Calculated properties

Q: What does r2SCAN+rVV10 give for BaTiSe3 [Cmc21]?
A: The absorption of a small sphere in water (400 to 700 nm) is 12 μm²/μm³ and the absorption of a small sphere in water (700 to 1350 nm) is 3.5 μm²/μm³.

Q: What does r2SCAN give for CuGeHf [I4/mmm, tetragonal]?
A: The unscreened plasma energy of free electrons is 4.36 eV, the least unscreened plasma energy over polarisations is 3.87 eV, the lowest plasmon is 18.09 eV, the sunlight absorbed by an opaque piece is 49 %, the daylight through a 10 nm film is 24 % and the width of hyperbolic range is 0.00 eV.

Q: What does r2SCAN give for In2Al [C2/c]?
A: The reflectance (450 nm) is 89 %, the reflectance (550 nm) is 89 %, the reflectance (633 nm) is 89 % and the reflectance (650 nm) is 89 %.

Q: What does r2SCAN give for Li₃S₆TbY₂ [C2/m, monoclinic]?
A: The volume is 20.5 Å³ per atom.

Task: estimate the r2SCAN+rVV10 result for MgScSe₄Y [Imma, orthorhombic].
Answer: electrons per atom (filled shells, Y 4d) 1.8, electrons per atom (filled shells, Sc 3d) 1.6, electrons per atom (filled shells, Se 4p) 4.9 and band centre from the valence band top (filled shells, Se 4p) -1.93 eV

Task: estimate the r2SCAN result for CoGa₄Ir₂ [R-3m, rhombohedral].
Answer: site moments (Co) 1.28 μB

Task: estimate the r2SCAN+rVV10 result for Ge₂Na₃NpTe₆ [C2/m, monoclinic].
Answer: sizes of spin moments (with spin-orbit coupling, Np) 3.06 μB and net spin moment (with spin-orbit coupling) 2.65 μB per formula unit

Q: What does r2SCAN+rVV10 give for ordered Ba₃SiI₁.₅Br₀.₅ [C2/m, monoclinic]?
A: The volume is 42.1 Å³ per atom.

Task: estimate the r2SCAN result for Ca₃Ge₄Rh₂ [C2/m, monoclinic].
Answer: field gradient Vzz (Rh) -4.47 ×10²¹ V/m² and field gradient's asymmetry (Rh) 0.76

Task: estimate the r2SCAN+rVV10 result for La₃RhSb [Pnma, orthorhombic].
Answer: resistivity times mean free path along worst axis 51.2 ×10⁻¹⁶ Ω m²

Task: estimate the r2SCAN+U result for MoNbO₆Sn [P4₂nm, tetragonal].
Answer: nearest neighbours (Nb–O) 1.97 Å, nearest neighbours (Sn–O) 2.06 Å and nearest neighbours (Mo–O) 2.11 Å

Task: estimate the r2SCAN result for Ga₃Mo₂Zn₉ [P-3m1, trigonal].
Answer: volume 15.8 Å³ per atom